Formula	Symmetry	Functional	Shear modulus [GPa]	Modulus of elasticity [GPa]
rhombohedral Hf3 Li2 N4	R-3m	PBEsol	140	335
Zr2TiGeO8	I-4	r2SCAN	53	148
TiSi2-type TiGe2	-	LDA	99	238
ScHf3TaC5	R-3m	r2SCAN	181	433
tetragonal Se1 Zr2	P4/nmm	r²SCAN+rVV10	49	126
tetragonal Mg1 O4 Ti2	I41/a	r²SCAN+U	66	174
Rh3SbTe2	Cmcm	r²SCAN+rVV10	48	129
cubic Pt7 Zr1	Fm-3m	r2SCAN	72	197
tetragonal Ca1 Gd2 La2 Mg1 O12 Si2	I41/acd	r2SCAN	56	146
Ru15IrSi16	Fm-3m	r2SCAN	136	352
tetragonal Al1 Cs1 Ge1 Pd2	P4/nmm	r²SCAN+rVV10	16	40
FeSi-type PtGa	-	r2SCAN	62	168